compound  symmetry  system  functional  remark  result  experiment
monoclinic BaCF  C2/m, No. 12  -  GW (G0W0@r2SCAN)  -  calculated largest spacing between adjacent energy levels near the Fermi level 5.553 eV; calculated electronic gap between occupied and empty levels 5.553 eV  -
tetragonal Pt12Mg3Ge  P4/mmm, No. 123  -  optPBE-vdW  -  density of states within about 0.4 eV of the Fermi energy 0.700 states/eV per atom  -
KIrS2  R3m  -  GGA-PBEsol  -  bulk elastic modulus 77 GPa  -
rhombohedral yttrium monoxide  R-3m, No. 166  -  SevenNet-0 (machine-learned potential)  -  atomic volume 18.5 Å3/atom  -
monoclinic ordered In0.4Al0.6P(100)  C2, No. 5  slab thickness = 8.9 Å  PBEsol+D3(BJ)  -  electron affinity (EA) 3.57 eV  -
monoclinic Pb3S2Se  C2/c, No. 15  -  GGA-PBEsol  -  lowest ω_opt(Γ) (< 0 if imaginary) 38.43 cm⁻¹  -
hexagonal manganese(II) oxide  P-62m, No. 189  -  r2SCAN+rVV10  doubtful  spin polarization near the Fermi level 71.61 %  -
rhombohedral FeRb2Se2O6  R-3m, No. 166  neutral Se vacancy (V_Se), periodic cell with 44 atoms  vdW-DF-cx  doubtful: the moment doesn't fit the electron count, so bands are partly filled on this k-mesh  total spin magnetic moment of the cell 17.45 μB; maximum spin magnetic moment on a single atom 3.827 μB  -
LaAg5Zn7  C2  (100) surface, 13.7 Å film  GGA-PBEsol  -  density of states within about 0.2 eV of the Fermi energy 0.492 states/eV per atom  -
orthorhombic Mo2WTa2(010)  Fmm2, No. 42  slab thickness = 6.8 Å  r²SCAN  -  vacuum work function 4.81 eV  -
rhombohedral TiHf6N7  R-3, No. 148  neutral Ti antisite on the Hf site (Ti_Hf), periodic cell with 28 atoms  r²SCAN  -  average outward displacement of the defect's nearest neighbors 0.000 Å; max. displacement of host atoms 0.087 Å  -
monoclinic ordered In0.5Ga0.375Al0.125Sb  Pm, No. 6  Zn incorporated on the Ga sublattice (Zn_Ga) (site 1 of 3), substitution level 1/6  r²SCAN  -  calculated electronic gap between occupied and empty levels 0.000 eV; calculated largest spacing between adjacent energy levels near the Fermi level 0.205 eV  -
cubic ZnRhRuV(110)  F-43m, No. 216  slab thickness = 4.2 Å  HISS+SOC  doubtful: it includes the strain energy of another functional's geometry  γ_surf 2.57 J/m^2  -
orthorhombic AlPt3Ca2Si4  C222, No. 21  Ir incorporated on the Pt sublattice (Ir_Pt) (4-fold site), substitution level 1/9  GGA-PBEsol  -  density of states within about 0.4 eV of the Fermi energy 0.385 states/eV per atom  -
orthorhombic pentatantalum trisilicide  Fmmm, No. 69  In incorporated on the Ta sublattice (In_Ta) (11-fold site), substitution level 1/20  GGA-PBEsol  -  density of states within about 0.4 eV of the Fermi energy 0.361 states/eV per atom  -
K2MnI3Cl3  Fmm2  -  PET-OMat-S (machine-learned potential)  -  Γ-point frequency of the computational cell's topmost phonon branch 337.6 cm⁻¹  -
delafossite silver aluminate  R-3m, No. 166  Ni incorporated on the Al sublattice (Ni_Al), substitution level 1/7  OFR2  -  total spin magnetic moment of the cell 1 μB; maximum spin magnetic moment on a single atom 0.870 μB  -
B-Ta2O5  C2/c  (001) surface, 10.7 Å film  r2SCAN-L  -  electron affinity (EA) 5.26 eV  Ta2O5 (phase not stated): electron affinity 3.3 eV
AuTa  -  (101)-oriented slab, t_film ≈ 8 Å, surface ∥ parent {221}_cubic  v2-sregTM  -  density of states within about 0.2 eV of the Fermi energy 0.645 states/eV per atom  -
trigonal NbZnF6  P312, No. 149  neutral F self-interstitial (F_i), periodic cell with 24 atoms  r2SCAN+SOC  -  density of states within about 0.4 eV of the Fermi energy 0.631 states/eV per atom  -
tetragonal NiMnN2(110)  I-42d, No. 122  slab thickness = 9.0 Å  rev-vdW-DF2  doubtful: it includes the strain energy of another functional's geometry  γ_surf 1.60 J/m^2  -
CdPtRh2O6  Cmmm  S substituting for O (2-fold site), 1 in 24  r²SCAN  -  substitutional energy 1.84 eV  -
trigonal Sc2CF2  P-3m1, No. 164  2D form, 1 layer thick  PET-MAD-S 1.6+D3(BJ) (machine-learned potential)  -  cleavage energy 0.58 J/m^2  -
tetragonal CuIrTi4(110)  P4/mmm, No. 123  slab thickness = 8.5 Å  r2SCAN+SOC  -  vacuum work function 4.09 eV  -
rhombohedral HfBaP2(11-20)  R-3m, No. 166  slab thickness = 5.8 Å  r²SCAN  -  density of states within about 0.2 eV of the Fermi energy 0.408 states/eV per atom  -
TiCrMnAl  F-43m  -  HSE  doubtful  calculated E_gap 0.00 eV  -
NbSn2S6  P-31m  sheet, 1 layer  r²SCAN  doubtful: the cells may differ in a second way, such as a distortion that only some of them made, so their differences needn't come from the stated change  vacuum work function 6.11 eV  -
Sr2CaPt7Al2  R-3m  Cd substituting for Al, 12.5% Cd  GGA-PBEsol  -  density of states within about 0.4 eV of the Fermi energy 0.423 states/eV per atom  -
trigonal Cu3Ni4Co  P3m1, No. 156  -  SOGGA  -  density of states within about 0.2 eV of the Fermi energy 1.208 states/eV per atom; spin polarization near the Fermi level -68.89 %; maximum spin magnetic moment on a single atom 1.632 μB  -
Ir2CoZn  -  (100) film, about 9 Å thick  r²SCAN  doubtful  net magnetization 0.34 Bohr magnetons per atom  -
anti-NiAs-type niobium nitride  -  Pt incorporated on the Nb sublattice (Pt_Nb), substitution level 1/18  HSE  -  density of states within about 0.4 eV of the Fermi energy 0.129 states/eV per atom  -
HgZnS2  -  (110) film, about 8 Å thick (on the ordered crystal's own axes)  LDA  -  valence band maximum below the vacuum level 5.91 eV  -